Calculated properties

r2SCAN+rVV10 run on rhombohedral Ag3TeSe3Cl [R3m] finished: net magnetic moment = 0.00 μB/atom
r2SCAN+rVV10 run on orthorhombic PbScInS4 [Pnma] finished: net magnetic moment = 0.00 μB/atom
an optimally tuned hybrid with spin-orbit coupling run on monoclinic lanthanum tantalate [P21/c] finished: calculated band gap = 5.55 eV
DFT (r2SCAN) run on trigonal LiMgGa [P3m1] finished: share of sunlight that a flat surface absorbs = 33 %, plasmonic quality −ε1/ε2 at 300 nm = 2.08, reflectance at 300 nm = 78 %, transmittance of daylight through a film 10 nm thick = 17 %
DFT (r2SCAN) run on rhombohedral Ti3N2H [R3m] finished: density = 5.00 g/cm³, cohesive energy = 5.84 eV/atom, states at Fermi level = 0.385 per eV per atom
DFT (r2SCAN) run on trigonal Ni2BeSi2 [P-3m1] finished: formation energy = -0.47 eV/atom
DFT-PBEsol run on rhombohedral KNa2Nb2O4 [R-3m] finished: net magnetic moment = 0.00 μB/atom
DFT (r2SCAN) run on monoclinic Mg3In2N4 [C2] finished: hole mass in the lightest direction = 1.22 mₑ, hole mass in the heaviest direction = 2.20 mₑ, density-of-states mass of the holes = 2.57 mₑ, holes' distance to the next band at their edge = 0.07 eV, holes' least distance to the next band, among the states near their edge = 0.00 eV, distance from the holes' edge to the other spin's = 0.00 eV
DFT-PBEsol run on cubic LiRh2Pb [Fm-3m] finished: net magnetic moment = 0.00 μB/atom
DFT (r2SCAN) run on tetragonal Hf5Te4 [I4/m] finished: formation energy = -0.72 eV/atom
DFT (r2SCAN) run on orthorhombic BaPoO3 [Imma] finished: calculated band gap = 0.09 eV
DFT (r2SCAN) run on ThIrSb [Pnma] finished: density = 13.21 g/cm³, energy above competing phases = 69 meV/atom, cohesive energy = 6.17 eV/atom, states at Fermi level = 0.15 per eV per atom
DFT (r2SCAN) run on trigonal Ba2MgMoN4 [P3121] finished: calculated Kane energy of the transition across the least direct gap = 0.06 eV
hybrid DFT (HSE06) run on orthorhombic CaBiO2I [Cmcm] finished: volume = 21.8 Å³/atom
DFT (r2SCAN) run on trigonal Ba3Ga3SbSi2O14 [P321] finished: largest coupling of a longitudinal thickness vibration = 1.3 %, largest longitudinal piezoelectric strain coefficient = 5.0 pC/N, largest longitudinal piezoelectric stress coefficient = 0.43 C/m², largest transverse coefficient e31,f of a clamped film = 0.63 C/m², largest longitudinal piezoelectric voltage coefficient = 53.5 mV m/N, largest harvesting figure e31,f²/ε = 4.4 GPa
DFT (LDA) run on orthorhombic lithium tetrabromoaluminate [Cmcm] finished: density = 3.85 g/cm³
DFT-PBEsol run on TaBeB [P-6m2], wavelength: 633, thickness: 10 finished: least plasma energy over polarisations = 1.88 eV, reflectance at 633 nm = 51 %, plasmonic quality −ε1/ε2 at 633 nm = 0.00, lightness L* = 76, redness a* = 0.00, yellowness b* = 1
DFT (r2SCAN) run on cubic FeOs [Pm-3m] finished: volume = 12.9 Å³/atom
r2SCAN's bands fitted to HSE06's (with spin-orbit coupling) run on orthorhombic Rb2PtTe2 [Immm], temperature: 300, bands: hse06, carriers: holes, doping: 19 finished: band gap of the bands used, in HSE06 with spin-orbit coupling = 1.56 eV
Boltzmann equation in PET-MAD, on a structure that the potential relaxed and DFT didn't run on Li2B2Se5 [Cmcm], temperature: 300 finished: share of the lattice thermal conductivity that is tunnelling between modes at 300 K by the Boltzmann equation in a learned potential = 9 %, share of the heat-carrying phonons' scattering that is by four-phonon collisions at 300 K by the Boltzmann equation in a learned potential = 11 %, free path beyond which half of the heat is carried at 300 K by the Boltzmann equation in a learned potential = 18.0 nm
r2SCAN, of the electrons alone, at long wavelengths run on monoclinic K2SeS4 [C2/m] finished: birefringence = 1.018, refractive index = 2.519
r2SCAN+rVV10 run on NiGeSe [Pca21] finished: formation energy = -0.33 eV/atom
evGW0 from PBE run on rhombohedral Na2Ca2NCl3 [R-3m] finished: least direct gap by evGW0 = 4.14 eV
hybrid DFT (HSE06) run on Rb2TiAs2 [Ibam] finished: calculated least direct gap = 0.92 eV